At the r2SCAN+rVV10 level, Sr2Sb2S5 (P21/c, monoclinic) shows a hole effective mass along the c axis of 0.37 m0 and a hole mass along the b-axis of 1.2 m0.
At the r²SCAN level, Ba2ZnRuO6 (Fm-3m, cubic) shows an E_f of -2.07 eV per atom.
According to r2SCAN+rVV10, C16H20N2O6 (P-1, triclinic) has a N 2p PDOS per atom integrated over occupied states of 2.6 and an occupied N 2p band centre relative to the VBM of -7.00 eV.
At the r2SCAN+U level, Li2CrO2 (Immm) shows a total magnetic moment per atom of 0.00 μ_B/atom.